DFT results

A neutral Al-on-Pd antisite in PdCuZnAl in P4mm (32-atom cell, from the pure elements) was studied in DFT-HSE06 (remark: doubtful: it includes the strain energy of another functional's geometry), where its formation energy equals 1.86 eV. An In-on-Bi substitution in BiPb3Pt in P42/mnm (1 in 8) was studied in DFT-r2SCAN, where its lattice constant a equals 11.51 Å, its lattice constant c equals 4.153 Å, its mean distance from the doped site to its 2 nearest neighbours equals 2.800 Å and its change in volume per atom equals -0.913 %. Within vdW-DF2, neutral antisite vanadium on the Fe sublattice (site 2 of 6) in Fe14IrV in Cmmm (32-atom cell) (remark: doubtful) is found to have a density of states within about 0.4 eV of the Fermi level of 0.879 states/eV per atom, a spin polarisation near the Fermi level of 4.78 %, a net spin moment of the cell of 57.31 μB and a largest spin moment on one atom of 2.407 μB. A Be-on-Cu substitution (4-fold site) in paramelaconite (Cu4O3) (12.5% Be) was studied in PBEsol+DMFT, where its largest lasting moment of a d shell in the paramagnet equals 0.870 μB and its largest instantaneous moment of a d shell equals 0.958 μB. A (100)-oriented surface of C5Hf4Nb in I4/m (14.5 Å film) was studied in DFT-HSE06 (remark: doubtful: it includes the strain energy of another functional's geometry), where its surface energy equals 2.59 J/m2. Within DFT-r2SCAN, GaPdY in Pnma is found to have a volume of 19.6 Å³/atom. Within HSE03, a film, in (001) orientation, of PdV (about 12 Å thick, with Co for the outermost Pd) is found to have a density of states within about 0.2 eV of the Fermi level of 1.078 states/eV per atom. Within DFT-HSE06, Nb3Ta4V in P4/mmm is found to have a density of states within about 0.4 eV of the Fermi level of 1.173 states/eV per atom. A K-on-Sr substitution (9-fold site) in Ag2Sr5Zn in Fmmm (1 in 20) was studied in r²SCAN+SOC, where its density of states within about 0.4 eV of the Fermi level equals 0.719 states/eV per atom. An In-on-Pb substitution in pyrite-type O2Pb (1 in 8) was studied in DFT-r2SCAN, where its net spin moment of the cell equals 1.031 μB and its largest spin moment on one atom equals 0.107 μB. Within SevenNet-0 (machine-learned potential), a (11-20)-oriented surface of CoCu3Ni3 in R3m (4.9 Å film) is found to have a surface energy of 1.83 J/m2. Within PET-OMAD-S (machine-learned potential), Ba6Se4S in C2/m is found to have a bulk modulus of 34 GPa. NbV2W9 in Immm was studied in DFT-r2SCAN, where its elastic Debye temperature equals 367.7 K. A (10-10)-oriented surface of CaMg2S3 in P-3m1 (9.8 Å film) was studied in DFT-PBEsol, where its calculated smallest direct gap equals 0.763 eV. Al5As2P3 in Cm was studied in DFT-HSE06, where its calculated smallest direct gap equals 2.441 eV. Within DFT-HSE06, HfLaO14Y3Zr3 in R-3m is found to have a calculated band gap of 4.79 eV.